Calculations on the aqueous-phase oxidation of Si(GeH₃)F₂-GeH₃ (a model cluster for SiGe) with H₂O₂ at the Si-Ge bond (3 further explicit waters, etchant at 1 mol/L, multistep oxidation) with ωB97M-V/C-PCM//B3LYP-D4 (remark: this method missed its lab check; the change with temperature is unreliable; ωB97M-V's barriers for Ge and SiGe are far above those from measured etch rates) yield a log10 k (Eyring, per bond, k in s⁻¹, 80 °C, 1 M etchant) of -1.5.

Calculations on 5L-MoS₂ in the AbA/BaB/AcA/CbC/BcB stacking configuration (sites lettered from the bottom, anions in capitals) with DFT (LDA) (remark: not checked against measurements; the LDA lacks long-range dispersion) yield an areal binding energy per interlayer interface of 12.73 meV/Å^2.

With scalar-relativistic Hartree-Fock, we obtain for an isolated pair of neutral K and Rh atoms (lowest electronic state found, spin-unrestricted) (remark: unlike r2SCAN's) a 2M_S at R = 0.4 Å of 0.00, a 2M_S at R = 1.8 Å of 2 and a 2M_S at R = 2 Å of 2.

Calculations on an ordered monolayer of the carboxylic acid C13H10O2 (R-COOH → RCOO* + H*, R = biphenyl-4-yl, H* on a surface anion) on bare α-Al2O3(0001) with r²SCAN+rVV10 on rev-vdW-DF2 geometries (remark: this kind of calculation missed its lab check) yield a surface density that minimises the energy per adsorbed molecule (2.56, 3.41 and 5.11 compared) of 3.41 molecules/nm².

Calculations on SiHCl* → SiH* + Cl* on C49 TiSi₂(021) (Si-terminated, a < c < b setting) with r²SCAN+rVV10//rev-vdW-DF2 (remark: the same calculation in rev-vdW-DF2 missed its lab check) yield an E_TS − E_IS, with the adsorbed reactant as initial state of 0.38 eV.

Calculations on a Cl atom (in Cl4Mo; bonded to Mo, and to 2 Rh of the surface; one of 2 alike) of the adsorbed product of the step MoCl5 → MoCl4* + Cl* on uncovered (111) face of rhodium (coverage 1.01 per nm²) with r²SCAN ΔSCF on r²SCAN+rVV10 geometries (remark: its lab check passed, but had no case like this; the product may have lower forms) yield a binding energy of the Cl 2p3/2 photoemission line (zero at the Fermi level, calibrated using one measured line) of 198.58 eV.

Calculations on gaseous AlH(NEtMe) (name: (ethylmethylamido)hydridoaluminium) with ωB97X-D3(BJ) yield a q_Hirshfeld(Al) of 0.32 e, a Hirshfeld charge q of the H atom bonded only to the central Al of -0.16 e, a net Hirshfeld charge on the ethylmethylamide ligand of -0.16 e, a Hirshfeld ρ_s(Al) of 0.79, a Hirshfeld spin density on the terminal H of the central Al atom of 0.11 and a NEtMe spin population (Hirshfeld) of 0.10.

With rev-vdW-DF2//r²SCAN+rVV10, we obtain for the reaction HfCl4 → HfCl3* + Cl* at a full inhibitor layer of 2,2,6,6-tetramethyl-3,5-heptanedione (enol) (bound by Hthd + OH* → C11H19O2* + H2O; 1.7 per nm²), less one molecule per cell, on amorphous HfO2 with 6.7 OH per nm² (1.19 nm² cell) (remark: not checked against measurements; one patch of a glass that a learned potential made) a transition-state energy referenced to the reactants at infinite separation of -1.88 eV, an E_TS − E_IS, with the adsorbed state as initial state (IS) of 0.29 eV, an inhibitor-induced shift in transition-state energy (inhibited minus uninhibited surface, each at its best site) of -0.12 eV and a reaction energy to the adsorbed products, relative to the separated reactants of -2.41 eV.

With PBEsol on rescaled r²SCAN geometries, we obtain for a free-standing 0.64 nm thick (0001) film of Ru [P63/mmc] (3 atomic layers, with 7.9 Cl atoms/nm² adsorbed in an ordered layer on the top face) a density of states at the Fermi energy per conductor atom of 0.820 states/(eV atom).

With DFT (r2SCAN), we obtain for a boron–hydrogen defect pair (B_N–Hᵢ) in h-boron nitride (at the measured lattice, charge -1, Cs symmetry, local vibrational mode: the only one, mainly a stretch of B-H) a harmonic frequency shift on replacing the defect's hydrogen with deuterium of -654.6 cm-1, a H/D wavenumber ratio in the harmonic approximation on deuteration of the defect of 1.351 and a change in harmonic wavenumber when the defect's boron-11 atom is replaced by boron-10 of 9.8 cm-1.

With B2GP-PLYP-D3(BJ)//ωB97X-D3(BJ), we obtain for dissociative electron attachment to gas-phase Se(NH₂) giving NH₂⁻ and Se (remark: not checked against measurements) a 0 K thermochemical threshold energy of 2.03 eV.

With ωB97M-V//ωB97X-D3(BJ), we obtain for the gas-phase dissociation Sn(OMe)4⁻ → Sn(OMe)3⁻ + OCH3 (remark: not checked against measurements) a 0 K dissociation energy of 1.08 eV.